1. RbKUO4 (I4mm): DFT (r2SCAN) nearest neighbours (U–O) 1.92 Å, nearest neighbours (Rb–O) 2.78 Å, nearest neighbours (K–O) 2.85 Å
2. LiCr2F6 (Pc): r2SCAN+U nearest neighbours (Cr–F) 1.88 Å, nearest neighbours (Li–F) 1.93 Å
3. Cs5PuO6 (C2/m, No. 12): r2SCAN+U nearest neighbours (Pu–O) 2.02 Å, nearest neighbours (Cs–O) 2.90 Å
4. RbK2AmV2O8 (P-3m1, No. 164): DFT (r2SCAN) nearest neighbours (V–O) 1.65 Å, nearest neighbours (Am–O) 2.31 Å, nearest neighbours (K–O) 2.58 Å, nearest neighbours (Rb–O) 3.09 Å